First-principles data

1. zirconium titanium iron hydride (ZrTiFe₂H₂) (space group #12): LDA (remark: doubtful: it includes the strain energy of another functional's geometry) formation energy -0.38 eV/atom
2. manganese cobalt oxide (MnCoO₄) (space group #74): HSE06 largest spin moment on one atom 2.797 μB
3. rhodium zinc boride (Rh₆Zn₅B) (space group #71), (010) surface plane, 8.9 Å thick: PBEsol surface energy 2.03 J/m2
4. Ag-Al compound Ag₂Al₃ (space group #166), (101̄1) surface plane, 10.2 Å thick: r²SCAN density of states within about 0.2 eV of the Fermi level 0.276 states/eV per atom
5. MgSc2Br6 (space group C2/m), neutral Sc interstitial, 27-atom cell: r2SCAN-L density of states within about 0.4 eV of the Fermi level 0.483 states/eV per atom
6. ZrS2Br2 (space group C2/m), sheet, 1 layer: LDA electron affinity 4.71 eV
7. LaPtI, S substituting for I in a sheet, 1 in 8: PBEsol calculated widest gap near the Fermi level 0.693 eV, calculated gap between filled and empty levels 0.000 eV
8. V-Ni compound VNi₃ (space group #59), (100) surface plane, 8.1 Å thick: MS1 (remark: doubtful: it includes the strain energy of another functional's geometry) surface energy 2.50 J/m2